DFT results

formula	symmetry	case	functional	remark	net spin moment of the cell [μB]	largest spin moment on one atom [μB]
ordered Si0.5Ge0.5	P3m1	neutral germanium monovacancy, 36-atom cell	r2SCAN meta-GGA	doubtful: the moment doesn't fit the electron count, so bands are partly filled on this k-mesh	0.500	0.123
LuSi2NbO8	I-4m2	Ga substituting for Si (site 1 of 2), 1 in 6	DFT (PBE)	doubtful	0.816	0.131